Simulation summary

[WC] VNbO4 in Cmmm: N(E) within ~0.2 eV of EF = 0.543 states/eV per atom, spin polarisation of the electronic states near the Fermi level = 82.75 %, largest atomic spin magnetic moment = 1.379 μB
[r²SCAN] Cd3Mn2Te5 in R-3m, No. 166, alternating spin-up and spin-down (10-10) planes: magnetization M = 0.00 μB per atom
[GGA-PBE] MnHfO3 in R3c (remark: doubtful): hole eff. mass (directional harmonic avg.) = 6.364 m₀
[GGA-PBEsol] ZnAl6SiN8 in Pm, No. 6: D_calc = 3.655 g cm⁻³, avg. NN distance rNN = 1.848 Å, unit-cell parameter a = 5.413 Å, cell length b = 3.090 Å, c = 9.980 Å, β (conventional cell) = 90.22 deg
[GGA-PBEsol] TiCO4 in Cmmm, No. 65, constrained to the TiSiO4 lattice: N(E) within ~0.2 eV of EF = 0.111 states/eV per atom
[SevenNet-0 (machine-learned potential)] MnFeTe2, two-dimensional structure, uniaxial strain of -2% in the sheet plane, transverse to the shortest primitive vector: E(ε) − E(0) = 1.705 meV atom⁻¹, uniaxial membrane stress (negative in compression) = -0.765 N/m
[GGA-PBE] HZO in P2_1, No. 4: theoretical band-gap energy = 3.76 eV
[MACE-MPA-0 (machine-learned potential)] CdInS2Cl in P2/m, No. 10: wavenumber of the lowest-lying optical phonon at the Brillouin zone centre (negative if imaginary) = -28.30 cm⁻¹